Calculations on a neutral missing N atom (next to 6 Sc) in Sc3In2GaN6 (space group P-3m1) (36-site supercell, all Δμ = 0 relative to the elemental phases) with r2SCAN+D3(BJ) yield a ΔE_f of 4.44 eV. With r2SCAN, we obtain for a neutral missing O atom (next to 1 Al and 3 Ga) in CuGa4AlO8 (space group F-43m) (28-site supercell, all Δμ = 0 relative to the elemental phases) a ΔE_f of 6.12 eV. With HSE06, we obtain for a neutral missing Cl atom in Rb2LiLuCl6 (space group Fm-3m) (40-site supercell, all Δμ = 0 relative to the elemental phases) (remark: doubtful: it includes the strain energy of another functional's geometry) a ΔE_f of 4.54 eV. Calculations on a neutral Ti vacancy (next to 4 C and 2 N) in Ti5CN4 (space group I4/mmm) (50-atom cell, from the pure elements) with optB88-vdW (remark: doubtful: it includes the strain energy of another functional's geometry) yield a ΔE_f of 5.51 eV. With HSE06, we obtain for a neutral Si-on-Sn antisite defect (next to 3 C and 1 Si) in Sn2Si9C (space group P3m1) (36-site supercell, all Δμ = 0 relative to the elemental phases) (remark: doubtful: it includes the strain energy of another functional's geometry) a ΔE_f of 0.19 eV. Calculations on a neutral Cu interstitial in Ge3BiGaTe6 (space group Cm) (33-atom cell, from the pure elements) with rVV10 yield a ΔE_f of 0.46 eV. Calculations on a neutral missing Al atom (site 1 of 2) in Ba2RuAlO6 (space group R-3m) (40-site supercell, all Δμ = 0 relative to the elemental phases) with MACE-MPA-0 (machine-learned potential) (remark: not the ground state) yield a ΔE_f of 7.36 eV. Calculations on a neutral Sm vacancy in SmSF (space group P4/nmm) (24-atom cell, from the pure elements) with PBEsol yield a ΔE_f of 8.39 eV. Calculations on a neutral missing Y atom (next to 1 Ir and 5 Te) in Y4IrTe3 (space group Cmmm) (32-site supercell, all Δμ = 0 relative to the elemental phases) with optB88-vdW (remark: doubtful: it includes the strain energy of another functional's geometry) yield a ΔE_f of 1.80 eV. With r2SCAN, we obtain for a neutral missing Zn atom in Fe2IrZn (space group Cmmm) (32-site supercell, all Δμ = 0 relative to the elemental phases) (remark: doubtful: it relaxed to a cell whose proportions differ from the given one's by over 8%) a ΔE_f of 1.47 eV. With PBEsol, we obtain for a neutral missing Na atom (site 1 of 2) in Na2PbCdCl6 (space group R3) (30-site supercell, all Δμ = 0 relative to the elemental phases) (remark: doubtful) a ΔE_f of 4.28 eV. With r2SCAN, we obtain for a neutral missing Rb atom in Rb2ScAgF6 (space group Fm-3m) (30-site supercell, all Δμ = 0 relative to the elemental phases) a ΔE_f of 4.94 eV. Calculations on a neutral missing S atom (site 1 of 3) in W3MoS3Te5 (space group P1) (24-site supercell, all Δμ = 0 relative to the elemental phases) with LDA (remark: doubtful: it includes the strain energy of another functional's geometry) yield a ΔE_f of 3.89 eV. With LDA, we obtain for a neutral Pd vacancy (12-fold site) in Pd5SnSe (space group P4/mmm) (28-atom cell, from the pure elements) (remark: doubtful: it includes the strain energy of another functional's geometry) a ΔE_f of 1.29 eV. With PET-OMat-S (machine-learned potential), we obtain for a neutral missing S atom in marcasite FeS2 (space group Pnnm) (in the iron-rich limit, using a cell of 24 atoms) a ΔE_f of 1.81 eV. With PBEsol, we obtain for the neutral Ni self-interstitial in PdNiIn2Bi (space group P3m1) (30-site supercell, all Δμ = 0 relative to the elemental phases) a ΔE_f of 0.52 eV. With PBEsol, we obtain for a neutral Ti-on-Ir antisite defect in ZrTiIr2Co2Zn2 (space group P-4m2) (32-site supercell, all Δμ = 0 relative to the elemental phases) a ΔE_f of 2.00 eV. With PBEsol, we obtain for a neutral Pd-on-Pt antisite in MgPtPdAu (space group Pmmm) (32-atom cell, from the pure elements) a ΔE_f of -0.02 eV. Calculations on a neutral missing Sn atom in Heusler ZrRu2Sn (32-site supercell, all Δμ = 0 relative to the elemental phases) with r2SCAN yield a ΔE_f of 5.54 eV. With PBEsol, we obtain for a neutral In vacancy (6-fold site) in CaMg6In4 (space group P-6m2) (33-atom cell, from the pure elements) a ΔE_f of 0.85 eV. With PBEsol, we obtain for a neutral missing N atom in Zr3NO (space group R-3) (30-site supercell, all Δμ = 0 relative to the elemental phases) a ΔE_f of 3.78 eV. With r2SCAN, we obtain for a neutral missing Nb atom in NbRu2Fe (space group P4/mmm) (32-site supercell, all Δμ = 0 relative to the elemental phases) a ΔE_f of 3.12 eV. Calculations on a neutral missing N atom in rock salt ScN (space group Fm-3m) (in the scandium-rich limit, using a cell of 32 atoms) with rev-vdW-DF2 (remark: doubtful: it includes the strain energy of another functional's geometry) yield a ΔE_f of -0.51 eV. With r2SCAN+rVV10, we obtain for a neutral missing Ti atom in TiN3Cl3 (space group P-1) (28-site supercell, all Δμ = 0 relative to the elemental phases) a ΔE_f of 10.54 eV.